compound; symmetry; theory; d ln M/d ln V; bulk modulus of elasticity [GPa]
MgRh5; Cm; r2SCAN; 14.9; 217
Hf₆Co₂₃; Fm-3m; r2SCAN; 1.02; 182
CoRhIr₆; P4/mmm; r2SCAN; 1.29; 336
Rh₁₂GaB₆; Im-3; r2SCAN; 3.37; 236